{"compound": "GeSi2O6", "space_group": "C2", "system": "+4.5% shear strain between [100] and [010]", "method": "HSE06@PBE", "calculated band gap [eV]": 6.46}